RPBE//rev-vdW-DF2 predicts that the CHCC(CH)O adsorbate on Ir(100) (remark: the same calculation in rev-vdW-DF2 missed its lab check) has a formation energy relative to CH₄(g), H₂O(g) and H₂(g) of 5.36 eV.

RPBE//rev-vdW-DF2 gives Rh(CH2CHCHCH2)Cp adsorbed on Rh(211) precovered with 7.9 O per nm² (cell cross-section 1.78 nm^2) (remark: the same calculation in rev-vdW-DF2 missed its lab check on clean surfaces) a formation energy (against Rh(CH2CHCHCH2)Cp(g)) of 0.75 eV and a change in adsorbate binding energy from the clean surface (positive = weakened, negative = strengthened) of 2.00 eV.

r2SCAN+rVV10//rev-vdW-DF2 gives CH₂CH₂OH adsorbate on Ru(0001) predosed with 1.3 dmbd per square nanometre (1.59 nm² cell, dmbd: 2,3-dimethylbutadiene) (remark: the same calculation in rev-vdW-DF2 missed its lab check on clean surfaces) a formation energy relative to CH₄(g), H₂O(g) and H₂(g) of 1.45 eV.